Computed values

Crystal & Symmetry & Case & Functional & Remark & Formation energy relative to that of another arrangement of the same pair [eV] \\
\hline
LiAl & Fd-3m, #227 & pair made of a vacancy on the Li sublattice and interstitial C (V_Li–C_i), in a hole beside the vacant site & DFT-r2SCAN & not checked against measurements; may depend on the cell's size & -0.23 \\